Calculated properties

Q: What does transition-state theory on r2SCAN+rVV10 give for the reaction O-H* + AlMe3 → O-AlMe2* + CH4 (first ligand exchange) on dried amorphous SiO2, with strained, exposed Si and 1.4 free OH per nm² (periodic surface cell, 1.45 nm²) (remark: this method missed its lab check on barriers; one patch of a glass that a learned potential made)?
A: The log10 of the rate constant of crossing the barrier in s⁻¹ (from the adsorbed state, 100 °C) is 8.1, the log10 of the rate constant of crossing the barrier in s⁻¹ (from the adsorbed state, 200 °C) is 8.9, the log10 of the rate constant of crossing the barrier in s⁻¹ (from the adsorbed state, 300 °C) is 9.5 and the log10 of the rate constant of crossing the barrier in s⁻¹ (from the adsorbed state, 400 °C) is 9.8.

Q: What does transition-state theory on r2SCAN+rVV10 give for the etch step (*N)2TiF2 + HF(g) + H2O(g) → (*N)TiF3 + *NH + H2O(g) (HF breaking the Ti-N back bond, with H2O as the proton's relay; once the site has reacted with 1 HF; Ti in place of the reacting Si atom; the site also has a dative bond to *NH2) on NH₂/NH-terminated β-Si₃N₄(0001) (6.0 and 6.0 nm⁻², respectively) (1.50 nm^2 surface supercell) (remark: this method missed its lab check on barriers)?
A: The log10 of the rate constant of crossing the barrier in s⁻¹ (from the adsorbed state, 25 °C) is -0.5, the log10 of the rate constant of crossing the barrier in s⁻¹ (from the adsorbed state, 250 °C) is 4.6 and the log10 of the rate constant of crossing the barrier in s⁻¹ (from the adsorbed state, 600 °C) is 7.3.

Q: What does transition-state theory on rev-vdW-DF2//r2SCAN+rVV10 give for the etch step (*Ge)2GeI2 → the surface without it + GeI2(g) (GeI2 leaving; once the site has reacted with 1 HI) on Ge(100)-(2×1), with one H on each dimer atom (1.28 nm² cell) (remark: r2SCAN+rVV10 missed its lab check on barriers; the products lie above the transition state; the saddle may be that of another motion)?
A: The log10 of the rate constant of crossing the barrier in s⁻¹ (25 °C) is -5.1, the log10 of the rate constant of crossing the barrier in s⁻¹ (250 °C) is 3.1 and the log10 of the rate constant of crossing the barrier in s⁻¹ (600 °C) is 7.6.

Task: estimate the transition-state theory on rev-vdW-DF2//r2SCAN+rVV10 result for the reaction Si-H* + SiH3(NiPr2) → Si-NiPr2* + SiH4 (ligand's swap with surface hydrogen) on Si(100)-(2×1), with one H on each dimer atom (1.18 nm² cell) (remark: not checked against measurements; a higher saddle may lie on the way).
Answer: log10 of the rate constant of crossing the barrier in s⁻¹ (from the adsorbed state, 100 °C) -8.7, log10 of the rate constant of crossing the barrier in s⁻¹ (from the adsorbed state, 200 °C) -4.2, log10 of the rate constant of crossing the barrier in s⁻¹ (from the adsorbed state, 300 °C) -1.4 and log10 of the rate constant of crossing the barrier in s⁻¹ (from the adsorbed state, 400 °C) 0.7

Task: estimate the transition-state theory on rev-vdW-DF2//r2SCAN+rVV10 result for the reaction O-H* + SiH3(NiPr2) → O-SiH3* + HNiPr2 (first ligand exchange) on hydroxylated α-Al₂O₃ ((0001)) with surface densities of 5.1 terminal and 5.1 bridging OH per nm² (periodic surface cell, 1.37 nm²) (remark: r2SCAN+rVV10 missed its lab check on barriers).
Answer: log10 of the rate constant of crossing the barrier in s⁻¹ (from the adsorbed state, 100 °C) 4.1, log10 of the rate constant of crossing the barrier in s⁻¹ (from the adsorbed state, 200 °C) 5.9, log10 of the rate constant of crossing the barrier in s⁻¹ (from the adsorbed state, 300 °C) 7.1 and log10 of the rate constant of crossing the barrier in s⁻¹ (from the adsorbed state, 400 °C) 7.9